First-principles data

VCrAl (space group P-3m1); r2SCAN; K_0: 113 GPa
Ti5NbTe8 (space group Pm); PBEsol; K_0: 73 GPa